HSE06 run on triclinic Mg₂Zn₃S₃O₂ (P1) finished: incompressibility = 89 GPa
r²SCAN run on Rb2K2Mg4BiSb3 (I4mm) finished: incompressibility = 23 GPa
MACE-MPA-0 (machine-learned potential) run on monoclinic Y₂TaNbN₄O₂ (Pm) finished: incompressibility = 116 GPa
GGA-PBEsol run on MgScMoO4 (Imma) finished: incompressibility = 180 GPa
GGA-PBEsol run on tetragonal Ti₃RuPd₄ (P4/mmm) finished: incompressibility = 197 GPa
SevenNet-l3i5 (machine-learned potential) run on tetragonal RbKSc₂As₂O (I4mm) finished: incompressibility = 35 GPa
MACE-MPA-0 (machine-learned potential) run on HgZnS2 (Cm) finished: incompressibility = 58 GPa
EAM (force field) run on tetragonal PdNiCu₄ (P4/mmm) (remark: doubtful: it relaxed to a cell whose proportions differ from the given one's by over 8%) finished: incompressibility = 132 GPa
GGA-PBEsol run on hexagonal Zr₃Co₂Cu₃ (P-62m) finished: incompressibility = 144 GPa
SevenNet-l3i5+D3(BJ) (machine-learned potential) run on wolframite-type GaTaO₄ (P2/c) finished: incompressibility = 199 GPa
GGA-PBEsol run on trigonal Ti₃VAl₂N₂ (P3m1) finished: incompressibility = 170 GPa
GGA-PBEsol run on hexagonal TaIrRh (P6₃/mmc) finished: incompressibility = 301 GPa
SevenNet-0 (machine-learned potential) run on Ti7Mn2 (C2/m) finished: incompressibility = 102 GPa
MACE-MPA-0 (machine-learned potential) run on TiVNi2Si2Ge2 (Fmmm) (remark: doubtful: it relaxed to a cell whose proportions differ from the given one's by over 8%) finished: incompressibility = 160 GPa
GGA-PBEsol run on HfZr2N (Immm) finished: incompressibility = 146 GPa
GGA-PBEsol run on trigonal YIr₂O₆ (P-31m) (remark: not the ground state) finished: incompressibility = 162 GPa
MACE-MPA-0 (machine-learned potential) run on orthorhombic Mg₄PbSe₅ (Imm2) finished: incompressibility = 40 GPa
GGA-PBEsol run on tetragonal FeSi₂ (P4₂/mnm) finished: incompressibility = 151 GPa; vs experiment: FeSi2 (Cmce): bulk modulus = 243.5 GPa
rigid-ion Morse (force field) run on orthorhombic Ti₃SiO₈ (Immm) finished: incompressibility = 241 GPa
PET-OMat-S+D3(BJ) (machine-learned potential) run on trigonal Hf₂PtS₄Se₂ (P3m1) finished: incompressibility = 43 GPa
GGA-PBEsol run on perovskite GdVO₃ (remark: not the ground state) finished: incompressibility = 197 GPa
MACE-MPA-0+D3(BJ) (machine-learned potential) run on monoclinic Li₄Sn₂SO₅ (Cm) finished: incompressibility = 54 GPa
PET-OMat-S+D3(BJ) (machine-learned potential) run on monoclinic Cu₂AgTaSSe₃ (Cm) finished: incompressibility = 35 GPa
SevenNet-l3i5+D3(BJ) (machine-learned potential) run on InGa2AlS6 (C2/c) finished: incompressibility = 72 GPa